Formula	Space group	Method	Result
ZnRhZr4	I422	r2SCAN	volume 19.7 Å³/atom
Ga3PdZr2	P63/mmc	r2SCAN	site moments (Zr) 0.51 μB; site moments (Pd) 0.06 μB